Calculated properties

Q: What does PBEsol on r2SCAN geometries give for Ni migration by the interstitial mechanism in Ta [P42/mnm] (remark: the same calculation in r2SCAN missed its lab check; a lower path may be missing)?
A: The highest transition-state energy, with the substitutional dopant as the zero of energy is 2.86 eV.

Task: estimate the optB86b-vdW on r2SCAN geometries result for Fe migration by the interstitial mechanism in Zr [P63/mmc] (remark: the same calculation in r2SCAN missed its lab check).
Answer: highest transition-state energy, with the substitutional dopant as the zero of energy 0.20 eV

Task: estimate the PBEsol on r2SCAN geometries result for Cr diffusing interstitially in hafnium metal [P6₃/mmc, #194] (remark: the same calculation in r2SCAN missed its lab check).
Answer: highest transition-state energy, with the substitutional dopant as the zero of energy 1.40 eV